Computed values

Calculations on ScGa6AlN8 (P-42m) with HISS+SOC yield a calculated direct gap E_g,dir of 4.479 eV.
Calculations on Zr2CO (R-3m) with GGA-PBEsol yield a direction-averaged ρλ of 11.32 10⁻¹⁶ Ω m², a basal-plane resistivity scaling figure of merit (ρ_0λ) of 9.016 10⁻¹⁶ Ω m², a product of resistivity and electron mean free path along the c direction of 23.14 10⁻¹⁶ Ω m², a Voigt-Reuss-Hill Poisson ratio ν_VRH of 0.263, a longitudinal acoustic velocity (polycrystalline average) of 7.307 km s⁻¹ and a transverse elastic wave velocity in the polycrystal of 4.142 km s⁻¹.
With GGA-PBEsol, we obtain for SrYAgSe3 (Cmcm) a transverse elastic wave velocity in the polycrystal of 1.647 km s⁻¹ and a Θ_D (elastic) of 189.7 K.
Calculations on ordered BeBr1.5I0.5 (Cm) with r2SCAN+D3(BJ) yield a m_h* (harmonic average over directions) of 2.666 m0.
With GGA-PBEsol, we obtain for PbGe2 (I4_1/amd) a calculated electronic band gap of 0.00 eV.
Calculations on Ti4Ta3VMn2 (Amm2) with HSE06 hybrid DFT (remark: doubtful: it relaxed to a cell whose proportions differ from the given one's by over 8%) yield an atomic volume of 15.5 Å³/atom.
With HSE06 hybrid DFT, we obtain for IrPtCu2Al4 (Cmm2) a near-Fermi-level density of states (DOS, window half-width ≈ 0.2 eV) of 0.225 states/eV per atom.
With MS2, we obtain for CsRbCaBrI3 (Imm2) a calculated electronic band gap of 4.56 eV.
With HSEsol, we obtain for LaScPt2Zn (I-4m2) ((001)-plane biaxial strain: -1.5%) a near-Fermi-level density of states (DOS, window half-width ≈ 0.2 eV) of 0.477 states/eV per atom, a ΔE vs. the undeformed cell of 3.865 meV atom⁻¹ and an avg. in-plane stress (+ = tension) of -2.297 GPa.
Calculations on ordered Al0.5In0.5Se (P4/mmm) with r2SCAN meta-GGA yield an atomic volume of 22.9 Å³/atom.
With r2SCAN meta-GGA, we obtain for ordered Hg0.75Zn0.25S0.5Te0.5 (Amm2) an enthalpy of formation of -0.29 eV atom⁻¹.
With GGA-PBEsol, we obtain for Al2PBi (I-42d) an elastic constant C33 of 89.44 GPa, an elastic constant C44 of 43.51 GPa, a Voigt-Reuss-Hill Poisson ratio ν_VRH of 0.276, a longitudinal acoustic velocity (polycrystalline average) of 4.688 km s⁻¹, a transverse elastic wave velocity in the polycrystal of 2.606 km s⁻¹ and a Θ_D (elastic) of 294.0 K.
With GGA-PBEsol, we obtain for VP (P6_3/mmc) (hexagonal wurtzite as starting point) (remark: doubtful: two programs disagree under PBEsol) a phonon-limited resistivity along the c axis at 300 K of 17.03 μΩ·cm and a total EPC strength λ of 0.492.
With GGA-PBEsol, we obtain for Pd2AuInSn (P3m1) a lowest zone-centre optic mode frequency (negative when imaginary) of 62.95 cm⁻¹, a phonon-induced electrical resistivity parallel to the basal plane at 300 K of 13.61 μΩ·cm, a phonon-limited resistivity along the c axis at 300 K of 30.57 μΩ·cm, a total EPC strength λ of 0.506 and an electronic mean free path at T = 300 K of 7.367 nm.
With HSEsol+SOC, we obtain for SrPt3Si2 (P6/mmm) (on the lattice of SrPt3Ga2) (remark: without LO-TO splitting) a top zone-centre optical mode of 317 cm⁻¹.
With r2SCAN+D3(BJ), we obtain for Al2Se5 (C2/m) (-1% axial strain in the [010] direction) a lowest zone-centre optic mode frequency (negative when imaginary) of -46.63 cm⁻¹.